First-principles data

1. La2Ni4AlP3 in P-4m2, tetragonal, neutral Al_P (4-fold site), 30-atom supercell, referenced to the pure elements: mBEEF (remark: doubtful: it includes the strain energy of another functional's geometry) defect formation energy 0.38 eV
2. CaMg5Ga2 in Immm, (010) surface, 12.6 Å film: BEEF-vdW (remark: doubtful: it includes the strain energy of another functional's geometry) surface energy σ 0.74 J/m^2
3. (100)-oriented HfVGe surface in P4/nmm, tetragonal, film thickness 7.3 Å: vdW-DF3-opt1 (remark: doubtful: it includes the strain energy of another functional's geometry) surface energy σ 2.66 J/m^2
4. CaPbTeS in P4/mmm: r²SCAN C44 17.57 GPa, ΔH_mix relative to CaPbTe2 (P4/mmm) and CaPbS2 (P4/mmm) 109.0 meV atom⁻¹, Poisson's ratio (Voigt–Reuss–Hill average) 0.255, aggregate compressional wave velocity VP 3.853 km/s, polycrystalline shear wave velocity 2.209 km/s, θD^el 235.8 K
5. (110)-oriented RhPd4Ni4 surface in I4/mmm, tetragonal, film thickness 22.4 Å: r²SCAN magnetic moment 0.68 μ_B/atom
6. LiBa2PtO6 in Fm-3m, neutral Li vacancy, 40-atom cell, from the pure elements: GGA-PBEsol defect formation energy 4.64 eV
7. Pd4Si in Fdd2, Ge substituting for Si, 25% Ge: optB88-vdW electronic DOS in a window of about ±0.4 eV centered on the Fermi energy 0.483 states/eV per atom
8. HfTi4C5 in I4/mmm, tetragonal: r²SCAN formation enthalpy -1.02 eV atom⁻¹